DFT results

At the r2SCAN+rVV10//rev-vdW-DF2 level, the reaction HCHO* → CH2* + O* on Ru(10-15) (remark: not checked against measurements) shows a reaction energy for separately adsorbed reactants and products of -1.07 eV.